{"compound": "ScMgZn", "space_group": "P-62m", "method": "DFT-r2SCAN", "ε″ (interband, 0.5 eV)": 81, "ε″ (interband, 0.75 eV)": 47, "ε″ (interband, 1 eV)": 43, "ε″ (interband, 1.25 eV)": 37, "ε″ (interband, 1.5 eV)": 28, "ε″ (interband, 2 eV)": 14}